We ran r²SCAN+rVV10 on a (100)-oriented ZrNbTe8 surface (space group P4/mcc) and found that its surface formation energy is 0.33 J/m^2.

We ran r²SCAN on Ba4Ta6O19 (space group I23) and found that its crystal density is 7.24 g cm⁻³, its E_hull (compound itself excluded from the hull) is 38 meV atom⁻¹ and its crystal binding energy relative to isolated atoms is 7.04 eV atom⁻¹.

When TcCu49Ge6 (space group Pmm2) is calculated with r²SCAN, the formation enthalpy is 0.02 eV atom⁻¹.

When Na3Ti14N18 (space group P-31m) is calculated with r²SCAN, the bulk modulus is 204 GPa.

When a neutral N vacancy in MgZrN2 (space group R3m) is calculated with r²SCAN, the change in net magnetic moment per vacancy is 0.00 μ_B.

When CsK6Lu7Hf5O24 (space group C2/m) is calculated with r²SCAN, the crystal density is 6.38 g cm⁻³ and the crystal binding energy relative to isolated atoms is 6.42 eV atom⁻¹.

We ran r²SCAN on CaYGe3 (space group Pmmn) and found that its formation enthalpy is -0.67 eV atom⁻¹.

We ran r²SCAN on Heusler YAu2In and found that its net magnetization is 0.00 μ_B/atom.

When AgAl31O48 (space group R3) is calculated with r²SCAN, the mean atomic volume is 8.6 Å^3/atom.

When NdAuIn (space group P-62m) is calculated with r²SCAN, the shear modulus of elasticity is 31 GPa and the E is 82 GPa.

When a (0001)-oriented InZr2CS2 surface (space group P-3m1) (slab: large) is calculated with RPBE, the energy of hydrogen adsorption with the revised Perdew–Burke–Ernzerhof (RPBE) functional is 0.90 eV.

When a (010)-oriented NiBe surface (space group Cmcm) (sites: 2) is calculated with the study of adsorption in the RPA (on RPBE's orbitals and structures), the E(top) − E(best other site) for H in the RPA is 0.19 eV and the RPA energy of CO bound to a single surface atom minus that at its lowest-energy other site is -0.01 eV.

We ran r²SCAN on a (001)-oriented ordered CaCd0.75Zn0.25Hf2O6 surface (space group P-1) and found that its surface formation energy is 0.51 J/m^2.

We ran r²SCAN on D011 NiAl3 and found that its mean atomic volume is 14.3 Å^3/atom.

When WO3 (space group Pnma) is calculated with r²SCAN+U, the calculated min. direct gap is 2.62 eV. Experiment gives WO3 (P21/c) a smallest direct gap of 3.5 eV (direct optical gap, photoelectrochemical).

We ran r²SCAN on a (0001)-oriented La5Co12Al54 surface (space group P6/mmm) (no spin) and found that its surface formation energy is 1.53 J/m^2.

We ran HSE on CaGaTaO5 (space group C2/c) and found that its mean atomic volume is 13.1 Å^3/atom.

When a (001)-oriented Y2Ni2Sn surface (space group Immm) (no spin) is calculated with r²SCAN, the surface formation energy is 1.25 J/m^2.

We ran r²SCAN+U on Na6BaHf2Ti6O20 (space group R-3) and found that its mean atomic volume is 12.5 Å^3/atom.

We ran r²SCAN on N at an interstitial site (N_i) in Sc4Mg3Si2 (space group P2/m) and found that its binding energy of a single interstitial N atom is 3.19 eV, its volume change on inserting one N atom is 0.5 Å^3 and its net spin moment change of the simulation cell after inserting one nitrogen atom is 0.05 μ_B.

When Rb2NaNbO4 (space group Pmmn) is calculated with HSE, the net magnetization is 0.00 μ_B/atom.

We ran r²SCAN on Nb3Fe3Al2 (space group R-3m) and found that its shear modulus of elasticity is 86 GPa and its E is 220 GPa.

When ordered Ge0.125Si0.875O2 (space group P3_121) is calculated with r²SCAN (remark: with most of the surface rearranged), the equilibrium crystal shape (ECS) elongation is 1, the flatness of the Wulff construction is 1.11, the relative area of the most exposed facet family in the Wulff construction is 99 %, the weighted surface energy γ̄ (Wulff shape) is 1.32 J/m^2, the formation energy at a particle size of 5 nm is -2.703 eV atom⁻¹ and the ECS sphericity is 0.81.

When M-YNbO4 is calculated with LDA, the formation enthalpy is -3.54 eV atom⁻¹.

We ran r²SCAN on La2RuAl3 (space group P6_3/mmc) and found that its net magnetization is 0.00 μ_B/atom.

We ran HSE on Ca2OTe (space group P4/nmm) and found that its calculated band gap is 2.77 eV.

We ran r²SCAN on Li6InN3 (space group P63/m) and found that its net magnetization is 0.00 μ_B/atom.

We ran HSE on BeSi4O9 (space group P-1) and found that its formation enthalpy is -2.90 eV atom⁻¹.

When a (321)-oriented Cu4Pd12Se3S4 surface (space group I-43m) is calculated with RPBE, the energy of hydrogen adsorption with the revised Perdew–Burke–Ernzerhof (RPBE) functional is -0.14 eV.

We ran r²SCAN+rVV10 on ordered Cs0.5Na0.5Se (space group Pmc2_1) and found that its calculated band gap is 1.42 eV.

We ran r²SCAN on Hf8C3N4 (space group C2/m) and found that its net magnetization is 0.00 μ_B/atom.

We ran r²SCAN+rVV10 on ordered Ba0.5Sr0.5ScZn3 (space group R3m) and found that its formation enthalpy is -0.33 eV atom⁻¹.